Simulation summary

When cubic CaMgRb2F6 (Fm-3m) is calculated with DFT-PBE, the lattice constant a is 8.619 Å, the density is 3.624 g/cm³, the mean distance to the nearest neighbour is 2.264 Å, the shortest distance from F to its first shell of neighbours is 2.039 Å and the longest distance from F to its first shell of neighbours is 2.271 Å.

We ran PBE+D3(BJ) on monoclinic ordered In0.5Ga0.5Se0.75Te0.25 (Cm) and found that its lattice constant a is 16.50 Å, its lattice constant b is 3.989 Å, its lattice constant c is 6.926 Å, its density is 5.400 g/cm³, its mean distance to the nearest neighbour is 2.556 Å and its β of the conventional cell is 98.22 °.